Computed values

NaLiMgTe₂ [P3m1] by MS1 → volume 28.4 Å³ per atom